Calculated properties

Formula, Space group, System, Method, Remark, Result
monoclinic NbTa3As3P, "C2, no. 5", (001)-plane biaxial strain: +0.8%, PBE, -, maximum first-shell bond length around arsenic 2.666 Å; lattice strain perpendicular to the (001) planes -0.323 %
Bi3SbS6, -, sheet, PBEsol, doubtful, E_vac − E_CBM 5.34 eV
trigonal NbTaSc2N4, "P3m1, no. 156", under 10 GPa, PBE, -, DOS within ~0.4 eV of E_F 0.117 states/eV per atom
trigonal MoHfCl6, "P312, no. 149", under 3 GPa, PBE, -, theoretical band-gap energy 0.00 eV